Ca2AcSnN (P4/mmm) was studied in r2SCAN+rVV10, where its states at the Fermi level per eV per atom of its element (Ca 3d) equals 0.012, its states at the Fermi level per eV per atom of its element (Ac 6d) equals 0.034, its states at the Fermi level per eV per atom of its element (Ac 5f) equals 0.011, its states at the Fermi level per eV per atom of its element (Sn 5s) equals 0.001, its states at the Fermi level per eV per atom of its element (Sn 5p) equals 0.054 and its states at the Fermi level per eV per atom of its element (N 2p) equals 0.002. V6PtGe (Pm-3) was studied in r2SCAN, where its states at the Fermi level per eV per atom of its element (V 3d) equals 1.24, its states at the Fermi level per eV per atom of its element (Pt 5d) equals 0.38, its states at the Fermi level per eV per atom of its element (Ge 4s) equals 0.024 and its states at the Fermi level per eV per atom of its element (Ge 4p) equals 0.21. Within r2SCAN, TiNbGe (P4/nmm) is found to have a states at the Fermi level per eV per atom of its element (Ti 3d) of 0.68, a states at the Fermi level per eV per atom of its element (Nb 4d) of 0.66, a states at the Fermi level per eV per atom of its element (Ge 4s) of 0.004 and a states at the Fermi level per eV per atom of its element (Ge 4p) of 0.061. Y3In3HfTe8 (R-3m) was studied in r2SCAN+rVV10, where its states at the Fermi level per eV per atom of its element (Y 4d) equals 0.11, its states at the Fermi level per eV per atom of its element (In 5s) equals 0.015, its states at the Fermi level per eV per atom of its element (In 5p) equals 0.009, its states at the Fermi level per eV per atom of its element (Hf 5d) equals 0.24, its states at the Fermi level per eV per atom of its element (Te 5s) equals 0.001 and its states at the Fermi level per eV per atom of its element (Te 5p) equals 0.015. Within r2SCAN+rVV10, MnMo6Te6 (C2/m) is found to have a states at the Fermi level per eV per atom of its element (Mn 3d) of 0.18, a states at the Fermi level per eV per atom of its element (Mo 4d) of 0.17, a states at the Fermi level per eV per atom of its element (Te 5s) of 0.001 and a states at the Fermi level per eV per atom of its element (Te 5p) of 0.038. La4Zn3Bi8 (I-42m) was studied in r2SCAN+rVV10, where its states at the Fermi level per eV per atom of its element (La 5d) equals 0.28, its states at the Fermi level per eV per atom of its element (La 4f) equals 0.097, its states at the Fermi level per eV per atom of its element (Zn 3d) equals 0.003, its states at the Fermi level per eV per atom of its element (Bi 6s) equals 0.021 and its states at the Fermi level per eV per atom of its element (Bi 6p) equals 0.19. Within r2SCAN, MgAg7 (Fm-3m) is found to have a states at the Fermi level per eV per atom of its element (Ag 4d) of 0.042. MoMnP (P-62m) was studied in r2SCAN, where its states at the Fermi level per eV per atom of its element (Mo 4d) equals 0.66, its states at the Fermi level per eV per atom of its element (Mn 3d) equals 0.54 and its states at the Fermi level per eV per atom of its element (P 3p) equals 0.058.